the gas-phase ligand exchange MoF6 + AlH(CH3)2 → MoHF5 + Al(CH3)2F by ωB97M-V//ωB97X-D3(BJ) (remark: not checked against measurements) => enthalpy change from reactants to products at 298 K -84.3 kJ/mol, ΔG$_{rxn}$ (100 °C, 1 bar) -93.8 kJ/mol, ΔG$_{rxn}$ (200 °C, 1 bar) -96.2 kJ/mol, ΔG$_{rxn}$ (300 °C, 1 bar) -98.5 kJ/mol, ΔG$_{rxn}$ (400 °C, 1 bar) -100.8 kJ/mol
gas-phase protolysis NiCp2 + N2H4 → Ni(NH2NH)Cp + CpH by PBE0-D3(BJ)//ωB97X-D3(BJ) (remark: the same calculation in ωB97M-V missed its lab check on transition metals' reaction enthalpies) => enthalpy change from reactants to products at 298 K 108.7 kJ/mol
ligand-exchange pathway from BBr₃ + AlCl₃ to BBr₂Cl + AlBrCl₂ in the gas phase by ωB97M-V//ωB97X-D3(BJ) (remark: not checked against measurements) => enthalpy change from reactants to products at 298 K -10.3 kJ/mol, ΔG$_{rxn}$ (100 °C, 1 bar) -16.9 kJ/mol, ΔG$_{rxn}$ (200 °C, 1 bar) -18.7 kJ/mol, ΔG$_{rxn}$ (300 °C, 1 bar) -20.4 kJ/mol, ΔG$_{rxn}$ (400 °C, 1 bar) -22.1 kJ/mol
the gas-phase reaction Al(CH3CH(CH2)CH3)2I → Al(CH3CH(CH2)CH3)(CH3CHCH2)I + CH3 by CCSD(T)//PBE0-D3(BJ) (remark: not checked against measurements) => molar enthalpy of reaction at 298 K 324.1 kJ/mol
gas-phase reaction cyclo[CH2CH2CH2CHCH] → CpH + H2 by r²SCAN+rVV10//PBE0-D3(BJ) (remark: not checked against measurements) => molar enthalpy of reaction at 298 K 99.1 kJ/mol
ligand-exchange pathway from TiI₄ + SiCl₄ to TiClI₃ + SiCl₃I in the gas phase by ωB97M-V//ωB97X-D3(BJ) (remark: not checked against measurements) => enthalpy change from reactants to products at 298 K 8.0 kJ/mol, ΔG$_{rxn}$ (100 °C, 1 bar) -3.4 kJ/mol, ΔG$_{rxn}$ (200 °C, 1 bar) -6.6 kJ/mol, ΔG$_{rxn}$ (300 °C, 1 bar) -9.9 kJ/mol, ΔG$_{rxn}$ (400 °C, 1 bar) -13.2 kJ/mol
the gas-phase abstraction In(CH3)3 + OH → In(CH2)(CH3)2 + H2O by PBE0-D3(BJ)//ωB97X-D3(BJ) => enthalpy change from reactants to products at 298 K -70.9 kJ/mol
gas-phase reaction H2O → OH + H by r²SCAN+rVV10//PBE0-D3(BJ) (remark: not checked against measurements) => molar enthalpy of reaction at 298 K 479.3 kJ/mol